First-principles data

r2SCAN meta-GGA predicts that Sr$_{3}$Ga$_{3}$Ge$_{2}$ in Cmcm, orthorhombic has a number of electrons in occupied 4p states per Ge atom of 3.4 and a normalized first moment of the occupied Ge 4p projected density of states about E$_{F}$ of -2.76 eV.
As measured, Cs2V5O13 (I4mm) has a density of 3.39 g/cm³ (tetragonal). r2SCAN+U predicts that Cs$_{2}$V$_{5}$O$_{13}$ in I4mm, tetragonal has a rigidity modulus of 16.9 GPa, a Young's modulus E of 39.0 GPa, a negative ratio of transverse to axial strain of 0.15, a mass density of 3.38 g cm⁻³, a hydrostatic bulk modulus of 16.0 GPa and a universal anisotropy factor A$_{U}$ of 1.4.
r2SCAN+rVV10 gives CsAuNpTe3 in Cmcm an a-axis hole effective mass of 0.50 mₑ and an effective hole mass along the crystallographic c axis of 2.6 mₑ.
r2SCAN meta-GGA gives CaNi12P6 in R-3m a number of electrons in occupied 3d states per Ni atom of 8.9, a normalized first moment of the occupied Ni 3d projected density of states about E$_{F}$ of -2.58 eV, a number of electrons in occupied 3p states per P atom of 3.9 and a normalized first moment of the occupied P 3p projected density of states about E$_{F}$ of -5.82 eV.